First-principles data

At the HSE06 with spin-orbit coupling level, TlAgSe (Pnma) shows a calculated VBM–CBM gap of 1.00 eV.
According to r2SCAN, Re3B (Cmcm) has a ΔH_f of -0.23 eV per atom.
At the r2SCAN level, SnIF (P3m1) shows a net magnetization of 0.00 μB/atom.
According to r2SCAN, BaPtAl2 (Cmcm) has a mass per unit volume of 6.55 g/cm³, a signed distance to the hull of all other phases (positive above) of -47 meV per atom, a cohesive energy of 4.58 eV per atom and an electronic density of states at the Fermi level N(E_F) of 0.54 per eV per atom.
According to r2SCAN, Bi13O20 (R3) has a high-frequency dielectric constant of 6.06.
At the r2SCAN level, Y6Se5 (C2/m) shows a solar-weighted absorptance of a planar surface of 39 %, a −ε′/ε″ (633 nm) of 1.05, an optical reflectivity at a wavelength of 633 nm of 66 %, a T_vis (daylight, 10 nm thick film) of 55 %, a reflectance contrast between polarisations at 633 nm of 2 points and an imaginary part of the interband dielectric function averaged over 800–2500 nm of 37.1.
According to r2SCAN+rVV10, CsRe2P2 (I4/mmm) has a volume per atom of 22.2 Å³ per atom.
At the r2SCAN level, ordered CuGa0.5Al0.5S2 (I-4) shows a ΔH_f of -0.84 eV per atom.